Q: What does r²SCAN give for an O vacancy in amorphous Sn-Zn oxide (Sn:Zn = 1:1) (Fermi level at the conduction band minimum, against ½O2) (remark: a learned potential made the glass; not checked against measurements)?
A: The standard deviation over sites of the formation energy (charge +2) is 0.69 eV.

Q: What does rev-vdW-DF2 give for solid Fe(C17H29)(P5) (C17H29 has SMILES CC(C)(C)c1cc(C(C)(C)C)[c-](C(C)(C)C)c1) (molecular crystal, space group P21/c, 4 formula units per primitive cell)?
A: The density is 1.425 g/cm³ and the lattice constant along the unique axis is 25.347 Å.

Task: estimate the optB88-vdW//rev-vdW-DF2 result for Ru(EtCp)(dmpd) adsorbed on Ru(10-15) precovered with 5.9 O per nm² (1.69 nm² cell, dmpd: 2,4-dimethylpentadienyl) (remark: the same calculation in rev-vdW-DF2 missed its lab check on clean surfaces; the layer rearranges into a higher form than its reference, and a lower one may exist; the search may have missed a lower arrangement of the layer).
Answer: adsorption energy (negative if bound) -3.36 eV and change in adsorption energy from the clean surface (positive if weaker) 0.81 eV

Task: estimate the r2SCAN ΔSCF on r2SCAN+rVV10 geometries result for a C atom (bonded to H, O and 2 C) of intact adsorbed AlMe2(OiPr) on clean monoclinic ZrO2(-111) surface (coverage = 0.75/nm2) (remark: its lab check passed, but had no case like this).
Answer: core-level C 1s binding energy (from the vacuum level of the adsorbate-free surface, calibrated to one measured line) 291.57 eV